With r²SCAN+rVV10 on rev-vdW-DF2 geometries, we obtain for an ordered monolayer of the carboxylic acid C19H38O2 (R-COOH → RCOO* + ½ H2, R = octadecyl) on bare Pd(111) surface (4.36 molecules per nm², 2 per cell) (remark: not checked against measurements; r2SCAN+rVV10's magnetism here may be an artefact) a per-molecule reaction energy ΔEr (from the uncoated surface and gaseous reactant, ΔEr < 0 favorable) of -1.98 eV and a substrate work function before coating of 5.34 eV.
With rev-vdW-DF2, we obtain for an ordered monolayer of the phosphonic acid C6H7O3P (R-PO(OH)2 → RPO3H* + ½ H2, R = phenyl) on bare Ag(111) surface (4.63 molecules per nm², 2 per cell) (remark: not checked against measurements) a per-molecule reaction energy ΔEr (from the uncoated surface and gaseous reactant, ΔEr < 0 favorable) of -1.47 eV, an area-normalized reaction energy with respect to the uncoated substrate and the vapor (negative values favorable) of -6.8 eV/nm² and a substrate work function before coating of 4.78 eV.
Calculations on an ordered monolayer of the phosphonic acid C18H39O3P (R-PO(OH)2 → RPO3H* + H*, R = octadecyl, H* on a surface anion) on bare RuO2(110) (3.4 molecules per nm², 2 per cell) with BEEF-vdW on rev-vdW-DF2 geometries (remark: not checked against measurements; r2SCAN+rVV10's magnetism here may be an artefact; a proton has passed between the heads, so the equation gives their average form; without spin, though the layer may be magnetic) yield a per-molecule reaction energy ΔEr (from the uncoated surface and gaseous reactant, ΔEr < 0 favorable) of -3.50 eV.
Calculations on an ordered monolayer of the phosphonic acid C6H2F5O3P (R-PO(OH)2 → RPO3H* + H*, R = pentafluorophenyl, H* on a surface anion) on α-Al2O3 (surface orientation (0001), no adsorbates) (2.56 molecules per nm², 1 per cell) with rev-vdW-DF2 (remark: not checked against measurements; protons moved, so the layer isn't quite the equation's product; includes a rearrangement of the surface) yield a per-molecule reaction energy ΔEr (from the uncoated surface and gaseous reactant, ΔEr < 0 favorable) of -4.67 eV and an area-normalized reaction energy with respect to the uncoated substrate and the vapor (negative values favorable) of -11.9 eV/nm².
Calculations on an ordered monolayer of the carboxylic acid C5H10O2 (R-COOH → RCOO* + H*, R = butyl, H* on a surface anion) on bare AlN(10-10) (3.24 molecules per nm², 1 per cell) with optB88-vdW on rev-vdW-DF2 geometries (remark: not checked against measurements) yield a per-molecule reaction energy ΔEr (from the uncoated surface and gaseous reactant, ΔEr < 0 favorable) of -5.06 eV.
Calculations on an ordered monolayer of the thiol C10H5F17S (R-SH → RS* + ½ H2, R = 1H,1H,2H,2H-perfluorodecyl) on pristine TiC(100) (2.68 molecules per nm², 1 per cell) with r²SCAN+rVV10 on rev-vdW-DF2 geometries (remark: not checked against measurements) yield a per-molecule reaction energy ΔEr (from the uncoated surface and gaseous reactant, ΔEr < 0 favorable) of -1.76 eV and a substrate work function before coating of 4.54 eV.
With optB88-vdW on rev-vdW-DF2 geometries, we obtain for an ordered monolayer of the carboxylic acid C5H10O2 (R-COOH → RCOO* + H*, R = butyl, H* on a surface anion) on bare rutile TiO2(110) (2.61 molecules per nm², 1 per cell) (remark: not checked against measurements; sensitive to the slab's thickness) a per-molecule reaction energy ΔEr (from the uncoated surface and gaseous reactant, ΔEr < 0 favorable) of -2.35 eV.
Calculations on an ordered monolayer of the thiol C11H24S (R-SH → RS* + ½ H2, R = undecyl) on pristine NiAl(110) (4.33 molecules per nm², 1 per cell) with r²SCAN+rVV10 on rev-vdW-DF2 geometries (remark: not checked against measurements) yield a per-molecule reaction energy ΔEr (from the uncoated surface and gaseous reactant, ΔEr < 0 favorable) of -2.06 eV and a substrate work function before coating of 4.90 eV.